r²SCAN+rVV10 run on BaLu2Se4 (space group Pnma) finished: total magnetic moment per atom = 0.00 Bohr magnetons per atom